Simulation summary

Compound & System & Functional & Remark & Result \\
\hline
As-doped ZnO (P63mc, 6.25% of Zn sites substituted, 2.6×10²¹ cm⁻³) & periodic array of neutral dopants, undoped r2SCAN lattice, site symmetry m, no SOC & LAK on r2SCAN geometries & not checked against measurements & E_v(doped) − E_v(undoped) for the lowest sublevel of the split edge -0.098 eV; share of the valence-band-edge spectral weight in the lowest split level 13 %; dopant-induced energy shift of the second-lowest-lying state split from the valence-band edge 0.000 eV; weight of the second-lowest split VBM level in the spectral function 53 % \\
non-polar orthorhombic (Pbcn) Hf0.5Zr0.5O2 with Sn on 6.25% of the cation sites & clamped to the polar phase's (001) plane at -2% biaxial strain, in its own lowest orientation, one quasi-random Hf15Zr15Sn2O64 cell & r2SCAN & not checked against measurements & energy above the polar Pca2_1 film -13.3 meV per formula unit \\
C diffusion along the coincidence interface of Ru(0001) with N-terminated TiN(111) & matched at 16:13 surface cells, rotated by 13.9°, TiN strained by 0.3% and 0.3% & RPBE & the same calculation in r2SCAN missed its lab check; an idealized interface & Q ∥ [2-1-10] (incl. any defect formation) 1.24 eV; Q ∥ [01-10] (incl. any defect formation) 1.24 eV; change in diffusion activation energy from bulk to boundary (direction of lowest activation energy) -0.16 eV; activation enthalpy of s·δ·D_gb relative to volume diffusion, lowest-energy direction -0.44 eV \\
OH-terminated amorphous Ta2O5 (4.7 OH nm⁻²) & C atom (in C9H21O3Ti; bonded to 3 H and C; one of 6 alike) of the adsorbed product of the step O-H* + Ti(OiPr)4 → O-Ti(OiPr)3* + iPrOH, θ = 0.79 nm⁻² & r2SCAN ΔSCF on r2SCAN+rVV10 geometries & its lab check passed, but had no case like this; one small patch, and a learned potential made the glass; the surface is metastable, as it has a lower form; the product may have lower forms & C 1s core-level binding energy (CLBE, from the surface's pre-adsorption vacuum level, aligned to one measured peak) 289.45 eV \\